With DFT-LDA, we obtain for rocksalt-structured AlN with 12.5% of its cation sites taken by Be and 12.5% by Ti (zero pressure, one Al<sub>36</sub>Be<sub>6</sub>Ti<sub>6</sub>N<sub>48</sub> SQS) (remark: not checked against measurements) a lattice constant a of 4.023 Å.

Calculations on an unsupported ultrathin film of rutile-phase TiO<sub>2</sub> (P42/mnm) consisting of 6 cation planes parallel to (110) (2×1 cell, bare faces, 2 neodymium in place of titanium and 1 oxygen vacancy per 38 Å² cell, dopants in the middle layers) with one-shot HSE06 on r2SCAN+rVV10 orbitals and geometries (remark: not checked against measurements) yield a solution energy (taking up hexagonal Nd2O3 and giving off rutile TiO2) of 0.430 eV per Nd.

Calculations on gaseous Si(OMe)2 (name: dimethoxosilicon) with binary-encounter-Bethe (BEB) theory on G0W0 levels//ωB97X-D3(BJ) (remark: not checked against measurements) yield a total electron-impact ionization cross section at 10 eV of 0.114 Å², a total electron-impact ionization cross section at 12 eV of 0.551 Å², a total electron-impact ionization cross section at 15 eV of 1.80 Å², a total electron-impact ionization cross section at 20 eV of 4.41 Å², a total electron-impact ionization cross section at 30 eV of 8.39 Å² and a total electron-impact ionization cross section at 50 eV of 11.8 Å².

With HSE06-D3(BJ)//r2SCAN+rVV10, we obtain for the etch step (*Ge)(*GeH)Ge(OH)2 + H2O(g) + NH3(g) → (*Ge)Ge(OH)3 + *GeH2 + NH3(g) (H2O breaking the Ge-Ge chain bond, with NH3 as the proton's relay; once the site has reacted with 1 H2O) on Ge(110) with a single hydrogen atom chemisorbed on each first-layer germanium atom (computational cell spanning 1.36 nm² in the surface plane) (remark: r2SCAN+rVV10 missed its lab check on barriers) an activation barrier (from the adsorbed state) of 1.80 eV, a transition-state energy (relative to the separated reactants) of 0.87 eV and a reverse barrier (from the adsorbed products) of 0.51 eV.